Calculated properties

- triclinic C10H8ClNO2S (P-1): HISS theoretical direct gap Eg,dir 5.407 eV
- trigonal BaIrSiO6 (P312), under +4.5% shear between [0001] and [11-20]: DFT (r2SCAN) total magnetic moment per atom 0.33 μ_B/atom
- tetragonal Co3AgAl4 (P4/mmm), at 6 gigapascals: hybrid DFT (HSE06) volume per atom 12.0 Å³ per atom
- monoclinic W4Se5Te3 (Cm), +3.6% axial strain along [010] at fixed cross-section: HSE06@PBE theoretical bandgap energy 1.15 eV